rev-vdW-DF2//r2SCAN+rVV10 gives the reaction [C4H9S]* + InMe3 → Me* + [C4H9S]InMe2 (InMe3 = trimethylindium) at a full inhibitor layer of butanethiol (bound by BuSH → C4H9S* + ½ H2; 5.6 per nm²), less one molecule per cell, on bare TiN(100) (1.78 nm² cell) (remark: not checked against measurements; in the adsorbed product the ligand only bridges to the surface; the reference layer relaxed to a lower form) an energy change of reaction from isolated reactants to adsorbed products of 0.12 eV. rev-vdW-DF2//r2SCAN+rVV10 predicts that the reaction O-H* + MoCl5 → O-MoCl4* + HCl at a full inhibitor layer of FC6H4NH2 (bound by FC6H4NH2 + OH* → C6H5NF* + H2O; 3.6 per nm²) on amorphous Al2O3 with 7.2 OH per nm² (1.11 nm² cell) (remark: not checked against measurements; one patch of a glass that a learned potential made; the slab has a lower form) has a ΔE<sub>rxn</sub> (separated reactants → separated products) of 0.20 eV. HSE06-D3(BJ)//r2SCAN+rVV10 gives the reaction O-H* + MoCl5 → O-MoCl4* + HCl at a full inhibitor layer of pyridine (bound by pyridine → C5H4N* + H*; 2.0 per nm²), less one molecule per cell, on Mo native oxide, modeled as a-MoO<sub>3</sub> with 4.1 OH/nm² (lateral cell area: 1.46 nm²) (remark: not checked against measurements; a structure isn't fully relaxed; one patch of a glass that a learned potential made) a ΔE<sub>rxn</sub> (separated reactants → separated products) of -1.05 eV. ωB97M-V//r2SCAN+rVV10 gives the reaction O-[C5H10F3Si]* + Hf(NMe2)4 → O-Hf(NMe2)3* + [C5H10F3Si]NMe2 (Hf(NMe2)4 = tetrakis(dimethylamido)hafnium) at a full inhibitor layer of (dimethylamino)dimethyl(3,3,3-trifluoropropyl)silane (bound by SiMe2(C2H4CF3)(NMe2) + H* → SiC5H10F3* + C2H7N; 1.7 per nm²), less one molecule per cell, on non-crystalline HfO<sub>2</sub> with 6.7 surface OH groups per square nanometer (lateral cell area: 1.19 nm²) (remark: not checked against measurements; one patch of a glass that a learned potential made) an energy change of reaction from isolated reactants to adsorbed products of -1.41 eV.